- zircon-type HfSiO₄, fluorine replacing oxygen adjacent to a missing hafnium atom (F_O–v_Hf), charge -1, C1 symmetry, local vibrational mode: the 2nd highest of 3 found about its light atoms, mainly a stretch of Si-O, in a phonon gap: r²SCAN (remark: its lab check passed, but had no case like this) isotopic shift in harmonic frequency when the defect's ¹⁶O is replaced by ¹⁸O -26.1 cm^-1, change in harmonic wavenumber when one silicon-28 atom 1.71 Å from the defect's oxygen is replaced by silicon-30 -6.6 cm^-1
- antiparallel bilayer of H-WTe2 on ZrS2 midway between AbC AcA and AbC BaB stacking, sites lettered from the bottom, anions in capitals, strained to a common lattice: optB86b-vdW (remark: not checked against measurements; rough, as the gap is nearly or fully closed) electrostatic potential difference (vacuum above minus vacuum below) 595.5 mV
- quartz (SiO₂) [P3₂21], silver replacing silicon (Ag_Si), net spin 1 μB at charge -2 and 0 μB at charge -3, in a metastable form at charge -2: r²SCAN (remark: an unsure charge correction; such energies were too low in their lab check) E_em^vert (e⁻ capture, initial q = -2) 0.16 eV, E_opt (vertical), electron photoionization to the conduction band from charge -3 2.82 eV, vertical emission energy for recombination of a valence band hole with the defect in charge state -3 3.79 eV, vertical photoionization energy for hole emission from charge state -2 6.45 eV
- zinc-blende BP [F-43m], Ba on B's site: G0W0@r²SCAN + r²SCAN relaxation energies (remark: not converged with the cell's size; not checked against measurements) E(1+/0) - E_VBM 0.61 eV, E(0/1-) - E_VBM 1.32 eV
- initially bare Si(100), with buckled dimers (p(2×2)), then modified (added Br: 10.2 per nm²), recoil ejection of Br from the surface, kick along the outward normal to the Br atom, which has 1 Br-Si bond to the surface and is outermost, 1.18 nm² cell at 0 K: r²SCAN (remark: this method missed its lab check on differences between elements' cohesive energies) unrelaxed removal energy of neutral Br (all atoms fixed) 3.55 eV
- a-In–Ga–Zn–O with cation ratio In:Ga:Zn = 3:1:1, In atom (bonded to 5 O at 2.06 to 2.26 Å), defect-free, quenched sample 5: LAK on r²SCAN geometries (remark: such values missed their lab check, which had only other elements; a learned potential made the glass; the sign means little, as η is near 1) QCC C_Q for In-115 -162 MHz
- chlorinated rutile TiO2(110), with 2.6 terminal Cl and 2.6 bridging Cl per nm², C atom (bonded to 2 H, O and C) of intact adsorbed EtOH, coverage 0.87 per nm²: r²SCAN+rVV10 bond length d(C-H) 1.09 Å, bond length d(C-O) 1.45 Å, r(C-C) 1.51 Å, height above the topmost non-hydrogen atom of the adsorbate-free surface 0.5 Å
- wurtzite AlN, titanium replacing aluminum adjacent to hydrogen in an interstitial position (Ti_Al–Hᵢ), net spin 0 μB at charge +2 and 1 μB at charge +1, in a metastable form at charge +1: HISS (remark: one charge is never the lowest (negative U); the pair isn't bound at some charges; such values missed their lab check) emission bandwidth at 0 K for electron capture by a center of charge +2 0.66 eV, emission FWHM at 0 K for hole capture in charge state +1 0.64 eV
- amorphous In-Ga-Zn oxide (In:Ga:Zn = 10:1:1), metal with a share of the trapped electrons at an O vacancy holding one H (charge -1; with two electrons trapped on metals): HSE06 ΔSCF on r²SCAN geometries (remark: not checked against measurements; a learned potential made the glass; without the cell's charged background, about 0.2 eV higher per unit of positive charge; most sites may ionize in a larger cell; some sites aren't minima in HSE06; some sites include a lasting rearrangement of the glass; most sites are probably less stable than at charge +1) avg. ΔBE(In 3d) (6 sites bonded to 3 O, vs. mean In BE of the defect-free film) -0.40 eV, In 3d core-level binding energy shift relative to the In average in the defect-free film, averaged over the 4 sites bonded to 3 O and 1 H -0.23 eV, avg. ΔBE(In 3d) (20 sites bonded to 4 O, vs. mean In BE of the defect-free film) -0.43 eV
- alpha-Al2O3 [R-3c], Ga on Al's site next to La on Al's site, charge +2, spin 1, about C1 symmetry, nucleus: O with 3 Al at 1.86 to 1.95 Å, 1 O at 2.11 Å and 1 La at 2.23 Å, 5.31 Å from the atom with the most spin: r²SCAN on HSE06 geometries (remark: in a test radical the isotropic part was over 25% off the all-electron value) a_iso(¹⁷O) -38.8 MHz, anisotropic ¹⁷O hyperfine coupling constant b (A∥ = a + 2b) -27.1 MHz
- HfO₂ + 6.25 at.% Sr + 12.5 at.% Nb (cation basis), orthorhombic Pbca, antipolar, stress-free, one quasi-random Hf26Nb4Sr2O64 cell: r²SCAN (remark: not checked against measurements) min(a_pc, b_pc, c_pc) 5.024 Å, intermediate axis length of the pseudocubic unit cell 5.086 Å, largest pseudocubic lattice parameter 5.248 Å
- In-Ga-O in the amorphous phase (In:Ga at. ratio 1:2), Ga atom (neighbours O at 1.82, 1.86 and 1.92 Å; H at 1.57 Å; nearest metal Ga at 3.06 Å; 1.57 Å from the defect) at an O vacancy holding one H (charge -1; as H on metal; the missing O was bonded to 1 In and 2 Ga; nearest metals Ga at 1.8 Å, In at 2.1 Å, Ga at 2.4 Å, In at 3.0 Å and Ga at 3.6 Å): r²SCAN (remark: such values missed their lab check; a learned potential made the glass; it may ionize in a larger cell; metals trap two of the electrons, and in HSE06 such forms are almost never as stable as charge +1) gallium-71 quadrupolar coupling C_Q 20.7 MHz, quadrupolar asymmetry parameter η_Q 0.43
- bond scission in Mo(NH)(PF₃)₄* to give Mo(PF₃)₄* and NH* on a β-Mo₂N(001) slab terminated by Mo and N atoms: harmonic transition-state theory on r²SCAN+rVV10//rev-vdW-DF2 (remark: the same calculation in rev-vdW-DF2 missed its lab check on barriers; a bond is so stretched that an adsorbate may be little more than its pieces; further bonds break past the saddle) base-10 logarithm of the forward reaction rate constant in s⁻¹ at 200 °C 8.1, base-10 logarithm of the forward reaction rate constant in s⁻¹ at 300 °C 9.0, base-10 logarithm of the forward reaction rate constant in s⁻¹ at 400 °C 9.7
- HfSi [Pnma], interstitial O next to a vacancy of Hf: GGA-PBEsol (remark: not checked against measurements) defect formation energy relative to the lowest-energy O site at the Hf-rich limit where a native defect becomes spontaneous 6.34 eV, defect formation energy relative to the lowest-energy O site at the Si-rich limit where a native defect becomes spontaneous 0.00 eV, defect formation energy relative to the lowest-energy O site, with chemical potentials halfway between their extremes 2.56 eV
- Ge vacancy defect near the (001) Ge/HfO₂ interface, 0.5 Å into the Ge from interface 1, the upper (001) face of Ge against HfO2, at a site bonded to 2 Ge + 2 O: HSE (remark: one site in one model) net spin magnetic moment in charge state -3 1 μ_B, closest O···Ge approach across the vacancy at charge state -3 1.85 Å, peak single-atom spin from Hirshfeld population analysis, on Ge, in the -3 charge state 0.17 μ_B
- cyclo[CH₂CH₂CH₂CH₂CH₂]* → cyclo[CH₂CH₂CH₂CH₂CH]* + H* on Pt(111): harmonic transition-state theory on RPBE//rev-vdW-DF2 (remark: the reactant is unbound in this method, so this means little) base-10 logarithm of the forward reaction rate constant in s⁻¹ at 200 °C 4.4, base-10 logarithm of the forward reaction rate constant in s⁻¹ at 300 °C 5.9, base-10 logarithm of the forward reaction rate constant in s⁻¹ at 400 °C 7.0